Computed values

| crystal | symmetry | case | functional | remark | WF [eV] |
|---|---|---|---|---|---|
| monoclinic Ti8C3N2 | C2/m, No. 12 | (110) facet, 10.2 Å film | r2SCAN | - | 3.3 |
| tetragonal yttrium scandium zirconium antimonide (YSc2ZrSb2) | I4mm, No. 107 | (100) facet, 6.2 Å film | r2SCAN+SOC | - | 3.3 |
| MgTiAu4 | P4/mmm | (110) surface, 9.6 Å film | HSE12 | doubtful | 4.4 |
| tetragonal intermetallic Mg3HfNi4 | P4/mmm, No. 123 | (110) facet, 4.3 Å film | HISS | - | 3.6 |
| intermetallic ZrPd2Cu | - | (100)-oriented slab, about 8 Å thick ({110} on the underlying tetragonal axes), with Au for the outermost Cu | vdW-DF3-opt1 | - | 4.5 |
| monoclinic intermetallic PtAg2 | P2/m, No. 10 | (100) facet, 13.9 Å film | MS-B86bl | - | 4.7 |
| tetragonal intermetallic CoCu8 | I4/mmm, No. 139 | (001) facet, 3.6 Å film | PBEsol | - | 4.8 |
| ZrAuGa | P-6m2 | (11-20) surface, 6.5 Å film | HSE06 | - | 4.5 |